First-principles data

| Formula | Space group | Theory | Result |
|---|---|---|---|
| ZnBeS2 | No. 8 | r2SCAN | computed min. direct gap 3.87 eV |
| KCu3Te2 | C2/m | r2SCAN | number of 3p electrons per potassium atom in filled states 6.0; occupied K 3p band centre relative to the VBM -15.29 eV; number of 3d electrons per copper atom in filled states 9.8; occupied Cu 3d band centre relative to the VBM -2.82 eV; number of 5s electrons per tellurium atom in filled states 1.8; occupied Te 5s band centre relative to the VBM -12.04 eV |